First-principles data

monoclinic intermetallic MnRhPdGa (P2_1/m) / r²SCAN / formation energy: -0.7 eV/atom
orthorhombic La2Se2S (Pnma) / r2SCAN+rVV10 / formation energy: -2.4 eV/atom
tetragonal BaSr4Te5 (barium strontium telluride) (I4/mmm) / r2SCAN+rVV10 / formation energy: -2.0 eV/atom
tetragonal TiNbS (titanium niobium sulfide) (P4/nmm) / r²SCAN / formation energy: -1.0 eV/atom